Simulation summary

- CeEuCoH6 (F-43m): r2SCAN E_hull 17 meV per atom, cohesive energy 3.34 eV atom⁻¹, ρ 6.25 g/cm³
- InIr2Nb2Sb (I-42d): r2SCAN band gap pressure coefficient -1.2 meV/GPa, calculated ∂E_g/∂(ln V) 0.21 eV, calculated direct-gap volume deformation potential a_V 0.21 eV, bulk modulus B 184 GPa